Computed values

Crystal & Symmetry & System & Method & Remark & Result \\
\hline
GaPt$_8$ & I4/mmm, tetragonal & Ir$_{\mathrm{Pt}}$ defect (next to 2 Ga and 10 Pt), 1 in 24 & hybrid DFT (HSE06) & - & density of states within about 0.4 eV of the Fermi energy 0.705 states/eV per atom \\
CoCuPdSn & P3m1, trigonal & - & SG4 & - & density of states within about 0.4 eV of the Fermi energy 1.095 states/eV per atom \\
AuCa$_2$Cu$_3$Ge$_4$ & P-4m2, tetragonal & neutral Vac$_{\mathrm{Ca}}$ defect, 30-atom cell & DFT-PBEsol & - & density of states within about 0.4 eV of the Fermi energy 0.421 states/eV per atom \\
YMn2B2 & I4/mmm & neutral Y-on-Mn antisite, 25-atom cell & DFT (LDA) & - & density of states within about 0.4 eV of the Fermi energy 0.726 states/eV per atom; spin polarization near E$_F$ 12.87 %; cell spin magnetic moment 12.32 μB; largest atomic spin magnetic moment 1.879 μB \\
V2Al3 & C2/m & neutral Al vacancy (12-fold site), 30-atom cell & DFT-PBEsol & - & density of states within about 0.4 eV of the Fermi energy 0.650 states/eV per atom \\
Ag$_2$CaGe$_2$ & Fmmm, orthorhombic & - & LAK & - & density of states within about 0.4 eV of the Fermi energy 0.299 states/eV per atom \\
CaCuLaPd & F-43m, cubic & Lu$_{\mathrm{La}}$ defect, 1 in 8 & DFT (r2SCAN) & - & density of states within about 0.4 eV of the Fermi energy 0.615 states/eV per atom \\
MoPt$_2$ & Cmcm, orthorhombic & - & DFT (LDA) & - & density of states within about 0.4 eV of the Fermi energy 0.597 states/eV per atom \\
SiTa$_2$ & Pnma, orthorhombic & Co$_{\mathrm{Ta}}$ defect (10-fold site), 1 in 16 & BLYP & - & density of states within about 0.4 eV of the Fermi energy 0.503 states/eV per atom; spin polarization near E$_F$ -7.99 %; cell spin magnetic moment 1.124 μB; largest atomic spin magnetic moment 0.809 μB \\
Ag$_2$In$_6$Sn & Cm, monoclinic & neutral Sn$_{\mathrm{In}}$ defect (site 6 of 6), 27-atom cell & mBEEF & - & density of states within about 0.4 eV of the Fermi energy 0.399 states/eV per atom \\
Cu$_5$Ni$_2$Pt & Pbam, orthorhombic & - & DFT (r2SCAN) & - & density of states within about 0.4 eV of the Fermi energy 0.747 states/eV per atom \\
S$_7$Sc$_5$ & C2/m, monoclinic & - & MGGAC & - & density of states within about 0.4 eV of the Fermi energy 0.234 states/eV per atom \\
TiCo4Au & F-43m & Pt substituting for Au, 1 in 4 & DFT (r2SCAN) & doubtful & density of states within about 0.4 eV of the Fermi energy 0.988 states/eV per atom; spin polarization near E$_F$ -54.24 %; largest atomic spin magnetic moment 1.822 μB \\
Ca$_2$CuGa$_4$Ni$_3$ & P-4m2, tetragonal & neutral Ni$_{\mathrm{Ga}}$ defect (site 3 of 3), 30-atom cell & DFT-PBEsol & - & density of states within about 0.4 eV of the Fermi energy 0.562 states/eV per atom \\
rock-salt ScS & Fm-3m & - & hybrid DFT (HSE06) & - & density of states within about 0.4 eV of the Fermi energy 0.441 states/eV per atom \\
GeTaY & P4/nmm, tetragonal & - & r2SCAN+SOC & - & density of states within about 0.4 eV of the Fermi energy 0.697 states/eV per atom \\
C$_2$GeSi$_8$Sn$_5$ & I-42m, tetragonal & - & DFT-PBEsol & - & density of states within about 0.4 eV of the Fermi energy 0.269 states/eV per atom \\
Mg2Sc3Ag3 & C2/m & - & HISS & - & density of states within about 0.4 eV of the Fermi energy 0.500 states/eV per atom \\
Al$_3$Mg$_2$Ni & P6$_3$/mmc, hexagonal & neutral Vac$_{\mathrm{Mg}}$ defect, 36-atom cell & DFT-PBEsol & - & density of states within about 0.4 eV of the Fermi energy 0.344 states/eV per atom \\
Hf6VBi2 & P31m & Cd substituting for Bi, 1 in 6 & hybrid DFT (HSE06) & - & density of states within about 0.4 eV of the Fermi energy 0.573 states/eV per atom \\
Al$_6$IrNb$_4$Rh & P-3m1, trigonal & - & DFT (LDA) & - & density of states within about 0.4 eV of the Fermi energy 0.562 states/eV per atom \\
6H-BaFeO$_3$ & P6$_3$/mmc, hexagonal & La$_{\mathrm{Ba}}$ defect (site 2 of 2), 1 in 6 & MS-PBEl & - & density of states within about 0.4 eV of the Fermi energy 0.226 states/eV per atom; spin polarization near E$_F$ -97.93 %; cell spin magnetic moment 19 μB; largest atomic spin magnetic moment 3.858 μB \\
Ti3Hf2C2N3 & C2 & - & hybrid DFT (HSE06) & - & density of states within about 0.4 eV of the Fermi energy 0.280 states/eV per atom \\
CoMg$_4$ & I4/m, tetragonal & Li$_{\mathrm{Mg}}$ defect, 1 in 20 & vdW-DF-C09 & - & density of states within about 0.4 eV of the Fermi energy 0.638 states/eV per atom \\